First-principles data

With MEAM (force field), we obtain for rocksalt titanium carbide (#225) (-0.75% biaxial strain in the (001) plane) (remark: without LO-TO splitting) a highest-frequency Γ mode without LO–TO splitting of 700 cm⁻¹. Calculations on In2Al4NP5 (Cm) (-0.75% uniaxial strain along [100]) with r²SCAN yield a distance from In to its farthest first-shell neighbor of 2.530 angstrom and an average transverse strain of 0.204 %. With GGA-PBE, we obtain for SnHfSr₂O₆ (#87) a theoretical minimum direct band gap of 4.284 eV. With GGA-PBEsol, we obtain for TaOTe (#31) (at 5 GPa) a volume per atom of 17 Å³/atom. Calculations on a free-standing 2D crystal of SnTiSe₄ (-1.5% biaxial strain in its plane) with LDA yield a lowest q = 0 optical phonon frequency ν_opt (minus sign if imaginary) of 24.60 cm⁻¹. With PET-OMat-S (machine-learned potential), we obtain for a free-standing 2D crystal of tin selenide (SnSe) (remark: without LO-TO splitting) a highest-frequency Γ mode without LO–TO splitting of 194 cm⁻¹. With GGA-PBEsol, we obtain for a free-standing 2D crystal of Sn₂GeTe₆ a near-Fermi-level density of states (DOS, window half-width ≈ 0.2 eV) of 0.700 states/eV per atom. Calculations on D022-Ga₃Ti (+1.6% biaxial strain in the (100) plane, other dimensions held) with LAK yield a near-Fermi-level density of states (DOS, window half-width ≈ 0.2 eV) of 0.317 states/eV per atom and a mean Fermi speed of 6.311 10⁵ m/s. Calculations on AgYLiP₂ (#47) (+2% uniaxial strain along [010]) with optB88-vdW yield a near-Fermi-level density of states (DOS, window half-width ≈ 0.2 eV) of 0.348 states/eV per atom. With non-SCC DFTB (tight binding), we obtain for alpha-cristobalite silica (#92) (+2% uniaxial strain along [110]) a strain energy Es of 1.062 meV per atom and a uniaxial stress (tension positive) of 1.290 GPa. Calculations on GaV₃Ta₃Ge (#146) (at 20 GPa) with GGA-PBEsol yield a volume per atom of 14 Å³/atom. With LDA, we obtain for a free-standing 2D crystal of gallium selenide (GaSe) (-2% biaxial strain in its plane) a strain energy Es of 7.873 meV per atom and an average in-plane stress (tensile positive) of -2.206 N/m. Calculations on CuAu-ordered Ga₂PAs with PBE+D3(BJ) yield a theoretical minimum direct band gap of 0.961 eV. Measurements on GaP0.5As0.5 (alloy, F-43m) find a smallest direct gap of 2.04 eV (polycrystal, 1e+17 carriers per cm³, 300 K, electroreflectance). With r²SCAN, we obtain for Ni₃CoSi₈ (#12) a near-Fermi-level density of states (DOS, window half-width ≈ 0.4 eV) of 0.162 states/eV per atom. Calculations on KAsO2 (Pbcm) (+1% biaxial strain in the (100) plane) with GGA-PBE yield a theoretical minimum direct band gap of 3.852 eV. With rigid-ion Morse (force field), we obtain for TiAl₂BaO₆ (#123) a C11 of 176.0 GPa, a C12 of 243.9 GPa, a C13 of 128.2 GPa, a C33 of 298.9 GPa and a C44 of 6.05 GPa. With GGA-PBEsol, we obtain for InScO3 (C2/m) a theoretical minimum direct band gap of 2.936 eV. Calculations on Heusler TaRu2Al (Fm-3m) with MACE-MPA-0 (machine-learned potential) yield a volume per atom of 15 Å³/atom. With PET-OMAD-S+D3(BJ) (machine-learned potential), we obtain for AlGaO₃ (#8) (+1% biaxial strain in the (001) plane) a volume per atom of 10 Å³/atom. Calculations on a sheet of CoPdBr4 with optB86b-vdW yield a near-Fermi-level density of states (DOS, window half-width ≈ 0.2 eV) of 1.378 states/eV per atom, a spin polarization near EF of -32.66 % and a largest local spin magnetic moment μ_spin of 2.275 Bohr magnetons. With PET-MAD-S 1.6 (machine-learned potential), we obtain for Al₄La (#139) a volume per atom of 21 Å³/atom. With r2SCAN+rVV10, we obtain for scheelite-type sodium perrhenate a directionally averaged hole effective mass (harmonic mean) of 3.047 m₀. Calculations on a free-standing 2D crystal of GeBiSbTe₄ (+3% uniaxial strain along a shortest lattice vector, other dimensions held) with GGA-PBE yield a theoretical bandgap of 0.7 eV. With GGA-PBE, we obtain for NbLaPb₂O₆ (#12) a conduction-band effective mass of 0.36 m₀. Calculations on Co₄CdCaO₈ (#216) (at 10 GPa) with GGA-PBE yield a conduction-band effective mass of 0.90 m₀. Calculations on CuAu-ordered GaAlN₂ (+2% biaxial strain in the (001) plane, other dimensions held) with r2SCAN+D3(BJ) (remark: without LO-TO splitting) yield a highest-frequency Γ mode without LO–TO splitting of 678 cm⁻¹. With PET-OMat-S+D3(BJ) (machine-learned potential), we obtain for Mg₂AsCl (#160) (+1.5% biaxial strain in the (0001) plane) a strain energy Es of 3.335 meV per atom and a direction-averaged in-plane stress σip (positive for tension) of 1.387 GPa. Calculations on GaIn₃PSb₃ (#25) (+3.6% uniaxial strain along [001], other dimensions held) with GGA-PBE yield a strain energy Es of 7.841 meV per atom and a uniaxial stress (tension positive) of 2.175 GPa. With GGA-PBE, we obtain for TaBiBa₂O₆ (#25) a lattice parameter a of 4.079 angstrom, a lattice parameter b of 8.041 angstrom, a unit cell dimension c of 5.573 angstrom, a ρ_calc of 6.910 g cm⁻³, a mean distance to the closest neighbouring atom of 2.140 angstrom and a shortest Bi–neighbor distance in the first coordination shell of 2.207 angstrom. With GW (G0W0@PBE), we obtain for lutetium fluoride (LuF₃) (#164) (at 12 GPa) (remark: doubtful) a theoretical minimum direct band gap of 7.401 eV. Calculations on GaBP₂ (#160) (+2% biaxial strain in the (0001) plane) with HSE06@PBE yield a theoretical bandgap of 1.4 eV. With GGA-PBEsol, we obtain for Al₂Zr₅C₃ (#166) (+1.5% uniaxial strain along [11-20]) a volume per atom of 16 Å³/atom.